Simulation summary

[HSE06 (partly with r2SCAN force constants) + T-matrix and Boltzmann transport] monoclinic HfO2 in P21/c, Fe on Hf's site, charge -1, 5 unpaired electrons, no free-carrier scattering, 1e20 defects/cm³, averaged over directions (remark: the same calculation in r2SCAN missed its lab check on dopants that give free carriers; the defect's scattering is probably a little low; leaves out scattering by the defect's spin or reorientation; the host's anharmonic force constants fit less well than usual): phonon thermal conductivity at room temperature with defect-induced force-constant changes but no mass difference = 10.5 W/(m·K)